Relaxed structures from a DFT study of interstitial C at the 1/2⟨111⟩ edge dislocation in W (Im-3m)

They can include metastable forms and reference structures, such as a clean host or a free molecule. Learned potentials proposed many of the starting structures, and made any amorphous part.

The defect in the dipole's cell (CW609), relaxed in PBEsol with the first 425 atoms held:
610
Lattice="39.8148 0 0 0.4843 31.2347 -2.5757 0 0 7.7272" pbc="T T T"
W 19.298 15.622 -1.289
W 0.711 15.689 -1.291
W 3.355 15.82 -1.294
W 16.659 15.759 -1.286
W 6.01 15.929 -1.294
W 14.012 15.882 -1.284
W 8.679 15.984 -1.291
W 11.351 15.967 -1.287
W 0.592 20.234 -1.29
W 3.272 20.339 -1.292
W 16.762 20.297 -1.286
W 5.967 20.417 -1.292
W 11.377 20.444 -1.288
W 14.076 20.389 -1.286
W 8.672 20.455 -1.29
W 0.388 24.712 -1.285
W 3.152 24.807 -1.289
W 16.925 24.777 -1.291
W 5.909 24.88 -1.291
W 8.663 24.918 -1.29
W 11.415 24.911 -1.289
W 14.168 24.861 -1.289
W 40.011 29.091 -1.287
W 3.028 29.21 -1.289
W 17.08 29.177 -1.29
W 5.849 29.31 -1.29
W 14.257 29.289 -1.29
W 8.653 29.368 -1.291
W 11.45 29.361 -1.29
W 5.374 9.097 -0.057
W 7.901 9.272 -0.063
W 0.574 0.068 -0.001
W 17.627 0.074 -0.002
W 3.426 0.197 -0.001
W 14.772 0.211 -0.003
W 6.273 0.311 -0.003
W 11.928 0.324 0
W 9.102 0.365 -0.002
W 23.455 4.192 0
W 34.573 4.195 0
W 20.657 4.295 0.002
W 37.372 4.295 -0.003
W 0.37 4.408 -0.006
W 17.84 4.415 0.005
W 3.21 4.536 -0.01
W 14.991 4.553 0.006
W 6.105 4.687 -0.01
W 12.079 4.715 -0.001
W 9.093 4.819 0
W 23.569 8.638 -0.002
W 26.292 8.576 -0.002
W 29.019 8.553 -0.001
W 31.748 8.574 0.001
W 34.474 8.634 0.002
W 20.855 8.729 0.001
W 37.193 8.722 -0.002
W 18.154 8.838 0.008
W 39.901 8.827 -0.008
W 2.76 8.949 -0.023
W 15.489 8.968 0.026
W 10.375 9.293 0.041
W 29.024 13.022 -0.001
W 31.713 13.048 0.002
W 23.664 13.137 -0.005
W 26.338 13.055 -0.004
W 34.39 13.124 0.003
W 37.052 13.234 0.002
W 21.007 13.252 -0.003
W 18.364 13.384 -0.001
W 39.701 13.363 0
W 2.523 13.502 -0.004
W 15.731 13.528 0.002
W 5.157 13.643 -0.005
W 7.801 13.742 -0.004
W 13.098 13.666 0.002
W 10.452 13.753 0
W 36.952 17.787 0.001
W 18.472 17.949 0.001
W 39.592 17.923 -0.003
W 2.43 18.047 -0.005
W 5.097 18.148 -0.005
W 15.82 18.071 0.002
W 7.779 18.21 -0.003
W 10.468 18.217 0
W 13.151 18.166 0.002
W 39.41 22.452 0.003
W 2.308 22.552 -0.002
W 5.031 22.632 -0.004
W 15.933 22.578 -0.001
W 7.758 22.681 -0.003
W 10.486 22.687 -0.001
W 13.212 22.651 0
W 2.158 26.983 0
W 16.072 27.02 -0.002
W 4.952 27.076 -0.002
W 7.733 27.134 -0.003
W 10.508 27.145 -0.002
W 13.285 27.104 -0.001
W 38.972 31.217 -0.001
W 12.895 9.13 0.063
W 7.845 6.914 1.249
W 36.509 2.071 1.286
W 19.623 2.152 1.289
W 39.346 2.193 1.285
W 2.385 2.325 1.284
W 16.77 2.29 1.288
W 13.895 2.44 1.286
W 5.261 2.468 1.286
W 8.141 2.579 1.282
W 11.014 2.568 1.288
W 28.098 6.325 1.287
W 30.85 6.332 1.288
W 22.591 6.436 1.289
W 25.346 6.362 1.287
W 33.605 6.383 1.288
W 19.829 6.534 1.292
W 36.365 6.465 1.286
W 17.058 6.646 1.3
W 39.13 6.564 1.281
W 2.091 6.674 1.271
W 4.908 6.789 1.259
W 14.248 6.765 1.31
W 11.331 6.902 1.325
W 25.418 10.831 1.284
W 28.12 10.79 1.286
W 30.826 10.796 1.288
W 33.528 10.847 1.29
W 22.728 10.913 1.284
W 36.219 10.936 1.29
W 20.054 11.022 1.287
W 38.894 11.047 1.287
W 17.401 11.149 1.293
W 1.731 11.175 1.279
W 4.355 11.326 1.27
W 14.775 11.3 1.302
W 6.958 11.479 1.267
W 9.565 11.543 1.288
W 12.173 11.461 1.306
W 33.473 15.345 1.292
W 22.818 15.442 1.283
W 36.124 15.464 1.291
W 20.178 15.576 1.285
W 38.766 15.598 1.287
W 1.592 15.734 1.284
W 17.539 15.714 1.289
W 14.896 15.844 1.292
W 4.239 15.86 1.281
W 12.24 15.945 1.29
W 6.899 15.955 1.283
W 9.57 15.986 1.287
W 38.631 20.154 1.289
W 1.483 20.271 1.284
W 17.653 20.261 1.288
W 4.169 20.369 1.283
W 6.868 20.435 1.285
W 12.278 20.431 1.289
W 14.973 20.361 1.29
W 9.574 20.457 1.287
W 1.309 24.746 1.289
W 4.072 24.835 1.286
W 15.086 24.836 1.286
W 6.828 24.898 1.285
W 9.58 24.921 1.286
W 12.332 24.899 1.287
W 1.141 29.131 1.288
W 18.025 29.135 1.285
W 3.97 29.246 1.286
W 6.786 29.336 1.285
W 12.383 29.343 1.285
W 15.196 29.255 1.286
W 9.586 29.374 1.285
W 3.644 8.994 2.544
W 6.228 9.16 2.504
W 8.746 9.3 2.54
W 18.579 0.028 2.575
W 1.525 0.112 2.575
W 4.377 0.238 2.574
W 15.724 0.166 2.573
W 7.218 0.338 2.571
W 12.874 0.291 2.574
W 10.042 0.362 2.574
W 32.716 4.143 2.576
W 35.505 4.226 2.575
W 21.591 4.258 2.577
W 38.308 4.331 2.572
W 1.313 4.449 2.568
W 18.781 4.373 2.579
W 15.946 4.505 2.583
W 4.167 4.583 2.566
W 7.089 4.737 2.574
W 13.058 4.661 2.581
W 10.076 4.81 2.566
W 24.476 8.614 2.573
W 27.2 8.563 2.574
W 29.928 8.555 2.576
W 32.656 8.59 2.577
W 21.758 8.696 2.575
W 35.381 8.661 2.577
W 19.052 8.8 2.581
W 38.098 8.755 2.572
W 0.982 8.865 2.564
W 16.375 8.921 2.593
W 13.754 9.07 2.625
W 11.222 9.255 2.642
W 27.232 13.038 2.573
W 29.921 13.024 2.576
W 24.554 13.105 2.571
W 32.607 13.068 2.578
W 21.891 13.211 2.572
W 35.28 13.158 2.579
W 19.244 13.339 2.574
W 37.936 13.276 2.577
W 0.766 13.408 2.574
W 16.608 13.479 2.577
W 3.401 13.55 2.571
W 13.976 13.623 2.578
W 6.037 13.683 2.571
W 11.336 13.732 2.577
W 8.685 13.758 2.573
W 37.831 17.834 2.575
W 19.353 17.905 2.576
W 0.66 17.966 2.572
W 16.705 18.033 2.577
W 3.317 18.084 2.57
W 14.043 18.138 2.578
W 5.99 18.174 2.571
W 8.675 18.219 2.573
W 11.364 18.205 2.576
W 0.498 22.487 2.577
W 16.838 22.548 2.574
W 3.215 22.581 2.572
W 14.12 22.63 2.576
W 5.939 22.653 2.572
W 8.667 22.688 2.573
W 11.395 22.68 2.575
W 40.102 26.911 2.577
W 3.09 27.016 2.574
W 17.005 26.986 2.572
W 5.88 27.1 2.573
W 8.658 27.144 2.573
W 11.433 27.137 2.574
W 14.212 27.08 2.574
W 3.022 6.712 3.841
W 5.87 6.835 3.829
W 5.223 11.382 3.842
W 7.826 11.514 3.846
W 20.57 2.109 3.864
W 37.454 2.111 3.861
W 0.48 2.236 3.86
W 17.724 2.243 3.864
W 3.342 2.372 3.86
W 14.856 2.39 3.862
W 6.223 2.512 3.862
W 11.973 2.532 3.86
W 9.099 2.584 3.859
W 26.263 6.345 3.862
W 29.015 6.322 3.863
W 31.768 6.345 3.864
W 23.51 6.408 3.863
W 34.524 6.407 3.863
W 20.75 6.499 3.866
W 37.286 6.497 3.86
W 0.238 6.599 3.854
W 17.984 6.607 3.872
W 15.193 6.724 3.884
W 8.96 6.919 3.85
W 12.319 6.864 3.899
W 26.318 10.813 3.861
W 29.022 10.786 3.862
W 31.728 10.808 3.864
W 23.624 10.882 3.859
W 34.427 10.874 3.866
W 20.943 10.983 3.861
W 37.113 10.971 3.865
W 18.283 11.105 3.866
W 39.78 11.088 3.86
W 2.609 11.222 3.852
W 15.648 11.246 3.874
W 13.041 11.413 3.883
W 10.437 11.53 3.874
W 23.701 15.4 3.858
W 34.358 15.382 3.868
W 21.058 15.53 3.86
W 37.005 15.508 3.865
W 39.646 15.643 3.862
W 18.419 15.668 3.863
W 2.473 15.778 3.858
W 15.778 15.802 3.867
W 5.124 15.897 3.857
W 13.127 15.916 3.867
W 7.788 15.974 3.86
W 10.46 15.981 3.864
W 18.542 20.222 3.863
W 39.518 20.195 3.863
W 2.377 20.306 3.859
W 15.868 20.331 3.865
W 5.068 20.395 3.859
W 7.77 20.447 3.861
W 13.178 20.412 3.865
W 10.476 20.453 3.863
W 2.231 24.778 3.863
W 16.005 24.808 3.861
W 4.99 24.859 3.861
W 7.746 24.911 3.861
W 10.498 24.919 3.862
W 13.25 24.882 3.862
W 39.063 29.049 3.864
W 2.086 29.171 3.863
W 16.137 29.217 3.861
W 4.91 29.28 3.861
W 13.319 29.319 3.861
W 7.72 29.356 3.861
W 10.518 29.371 3.861
W 16.676 0.12 5.149
W 5.325 0.277 5.149
W 13.822 0.253 5.149
W 8.161 0.356 5.148
W 36.438 4.259 5.149
W 39.246 4.369 5.146
W 2.259 4.491 5.142
W 5.133 4.634 5.141
W 11.078 4.768 5.137
W 25.384 8.593 5.149
W 39.001 8.79 5.146
W 1.873 8.905 5.135
W 4.513 9.043 5.108
W 7.064 9.223 5.073
W 28.128 13.027 5.149
W 25.445 13.078 5.147
W 22.777 13.173 5.147
W 20.125 13.295 5.148
W 1.645 13.455 5.149
W 4.278 13.598 5.146
W 6.918 13.717 5.147
W 38.711 17.879 5.149
W 1.544 18.008 5.147
W 4.206 18.118 5.146
W 6.884 18.195 5.147
W 17.742 22.515 5.148
W 4.122 22.608 5.147
W 6.848 22.669 5.148
W 6.806 27.119 5.148
W 9.583 27.148 5.149
W 15.141 27.052 5.149
W 39.438 0.025 5.15
W 2.475 0.155 5.151
W 10.984 0.347 5.151
W 22.524 4.224 5.152
W 33.644 4.167 5.151
W 19.72 4.334 5.154
W 16.896 4.459 5.158
W 14.028 4.606 5.156
W 8.095 4.783 5.159
W 28.11 8.556 5.15
W 30.838 8.562 5.152
W 33.565 8.611 5.153
W 22.663 8.666 5.15
W 36.287 8.69 5.151
W 19.952 8.763 5.154
W 17.263 8.878 5.163
W 14.616 9.017 5.187
W 12.057 9.2 5.225
W 9.556 9.3 5.156
W 30.817 13.033 5.152
W 33.499 13.094 5.154
W 36.167 13.195 5.154
W 38.819 13.319 5.152
W 17.486 13.431 5.151
W 14.854 13.577 5.154
W 12.218 13.703 5.154
W 9.568 13.762 5.15
W 20.233 17.86 5.15
W 17.589 17.992 5.153
W 14.932 18.106 5.154
W 9.572 18.221 5.15
W 12.259 18.189 5.153
W 1.403 22.52 5.151
W 15.027 22.606 5.151
W 9.577 22.69 5.15
W 12.304 22.668 5.151
W 1.223 26.947 5.152
W 4.022 27.047 5.15
W 12.358 27.123 5.15
W 38.021 31.173 5.15
W 35.567 2.032 6.438
W 18.675 2.197 6.44
W 38.399 2.151 6.436
W 1.431 2.28 6.436
W 15.814 2.339 6.439
W 4.301 2.42 6.437
W 12.933 2.49 6.436
W 7.182 2.55 6.436
W 10.057 2.582 6.439
W 27.181 6.332 6.438
W 29.933 6.325 6.439
W 24.428 6.383 6.439
W 32.686 6.362 6.44
W 35.444 6.435 6.438
W 21.671 6.467 6.441
W 38.208 6.53 6.435
W 1.163 6.636 6.426
W 18.907 6.569 6.446
W 3.961 6.749 6.413
W 6.849 6.882 6.393
W 27.219 10.799 6.437
W 29.924 10.788 6.439
W 32.629 10.825 6.441
W 21.835 10.947 6.436
W 24.52 10.855 6.435
W 35.324 10.903 6.442
W 38.005 11.008 6.439
W 0.849 11.131 6.433
W 19.167 11.063 6.44
W 16.523 11.196 6.447
W 3.483 11.273 6.424
W 6.089 11.435 6.417
W 8.694 11.537 6.429
W 35.241 15.422 6.443
W 21.938 15.485 6.435
W 37.886 15.553 6.44
W 16.128 6.685 6.456
W 13.293 6.811 6.466
W 10.273 6.922 6.451
W 13.906 11.357 6.457
W 11.304 11.501 6.455
W 27.283 19.735 -1.301
W 29.898 19.695 -1.272
W 32.511 19.795 -1.266
W 24.684 19.881 -1.305
W 22.071 20.047 -1.298
W 35.117 19.967 -1.274
W 37.75 20.109 -1.284
W 19.428 20.181 -1.29
W 25.305 24.432 -1.328
W 34.663 24.492 -1.258
W 22.464 24.56 -1.311
W 37.442 24.607 -1.276
W 19.688 24.674 -1.298
W 28.532 28.68 -1.314
W 31.401 28.688 -1.286
W 25.618 28.794 -1.318
W 34.298 28.829 -1.285
W 22.766 28.912 -1.298
W 19.916 29.047 -1.293
W 37.167 28.966 -1.284
W 31.821 24.342 -1.226
W 28.452 24.35 -1.177
W 26.533 22.044 -0.069
W 27.34 26.649 -0.085
W 26.237 4.124 -0.002
W 29.013 4.097 -0.002
W 31.789 4.123 0
W 26.375 17.534 -0.003
W 29.025 17.473 0.003
W 31.68 17.517 0.005
W 34.32 17.642 0.008
W 23.74 17.666 -0.004
W 21.11 17.812 -0.002
W 29.028 21.909 -0.002
W 23.977 22.227 -0.04
W 34.092 22.192 0.041
W 36.73 22.335 0.016
W 21.332 22.366 -0.015
W 18.644 22.48 -0.005
W 30.48 26.434 0.005
W 24.537 26.648 -0.023
W 33.481 26.621 0.013
W 21.695 26.784 -0.013
W 36.348 26.756 0.012
W 18.874 26.91 -0.006
W 39.168 26.875 0.004
W 27.603 30.912 -0.01
W 30.432 30.886 0
W 24.763 31.003 -0.006
W 33.266 30.965 0.001
W 21.913 31.128 -0.003
W 36.119 31.089 0
W 31.542 21.982 0.071
C 28.533 25.21 0.746
W 26.315 24.395 1.242
W 25.274 1.931 1.284
W 28.078 1.877 1.284
W 30.875 1.887 1.286
W 22.454 2.031 1.286
W 33.683 1.962 1.289
W 25.467 15.325 1.283
W 28.134 15.258 1.287
W 30.808 15.266 1.291
W 28.153 19.696 1.282
W 30.771 19.709 1.311
W 25.55 19.827 1.269
W 33.377 19.857 1.313
W 22.945 19.997 1.276
W 35.99 20.019 1.299
W 20.312 20.139 1.283
W 32.833 24.397 1.335
W 23.415 24.519 1.262
W 35.602 24.53 1.313
W 20.61 24.637 1.274
W 38.363 24.643 1.298
W 17.845 24.744 1.283
W 29.48 28.66 1.285
W 32.363 28.721 1.288
W 26.593 28.752 1.293
W 23.723 28.866 1.279
W 35.257 28.876 1.291
W 20.865 29.003 1.282
W 38.117 29.009 1.29
W 30.13 24.106 1.355
W 27.365 21.979 2.52
W 24.84 22.173 2.523
W 28.515 26.36 2.527
W 27.163 4.109 2.574
W 29.938 4.1 2.575
W 24.382 4.167 2.574
W 27.257 17.503 2.575
W 29.911 17.474 2.581
W 24.618 17.619 2.572
W 32.561 17.555 2.582
W 35.197 17.69 2.581
W 21.987 17.764 2.572
W 29.846 21.877 2.641
W 32.367 22.085 2.646
W 34.962 22.247 2.608
W 22.221 22.323 2.553
W 19.544 22.444 2.568
W 37.618 22.374 2.588
W 31.539 26.501 2.598
W 25.525 26.595 2.554
W 22.641 26.74 2.559
W 34.447 26.671 2.596
W 37.289 26.799 2.586
W 19.812 26.87 2.567
W 28.551 30.886 2.57
W 31.373 30.9 2.576
W 25.71 30.971 2.574
W 34.214 31.002 2.575
W 22.863 31.085 2.572
W 37.071 31.132 2.575
W 20.012 31.217 2.574
W 26.421 19.78 3.845
W 23.816 19.94 3.848
W 24.342 24.479 3.829
W 21.538 24.598 3.844
W 27.572 28.69 3.848
W 26.209 1.91 3.861
W 29.009 1.871 3.861
W 31.809 1.907 3.863
W 23.395 1.996 3.862
W 34.624 1.996 3.864
W 26.356 15.296 3.86
W 29.025 15.253 3.865
W 31.698 15.284 3.868
W 29.026 19.678 3.878
W 31.641 19.749 3.889
W 34.245 19.916 3.882
W 21.193 20.095 3.856
W 36.869 20.065 3.871
W 27.22 24.312 3.881
W 33.72 24.453 3.907
W 36.52 24.57 3.883
W 18.766 24.71 3.856
W 39.285 24.678 3.869
W 30.445 28.648 3.86
W 24.683 28.814 3.851
W 33.335 28.777 3.868
W 36.214 28.924 3.868
W 21.819 28.956 3.855
W 18.969 29.092 3.859
W 30.819 24.304 3.974
W 25.31 4.143 5.15
W 28.088 4.1 5.15
W 25.495 17.574 5.148
W 22.864 17.715 5.147
W 28.203 21.963 5.122
W 25.683 22.099 5.089
W 23.099 22.274 5.122
W 20.439 22.406 5.14
W 29.497 26.423 5.138
W 26.505 26.537 5.107
W 23.597 26.694 5.131
W 20.75 26.829 5.14
W 17.938 26.948 5.147
W 26.661 30.93 5.141
W 29.494 30.887 5.144
W 23.81 31.047 5.143
W 20.962 31.172 5.149
W 30.863 4.109 5.151
W 28.141 17.482 5.153
W 30.796 17.492 5.158
W 33.441 17.596 5.158
W 36.074 17.739 5.155
W 30.69 21.957 5.232
W 33.223 22.141 5.203
W 35.84 22.293 5.173
W 38.514 22.413 5.159
W 32.5 26.562 5.183
W 35.396 26.714 5.167
W 38.229 26.837 5.158
W 32.319 30.929 5.152
W 35.167 31.047 5.151
W 27.146 1.889 6.435
W 29.942 1.876 6.436
W 32.744 1.931 6.439
W 24.335 1.961 6.437
W 21.51 2.072 6.438
W 27.244 15.273 6.438
W 29.916 15.254 6.441
W 32.586 15.311 6.445
W 24.583 15.36 6.434
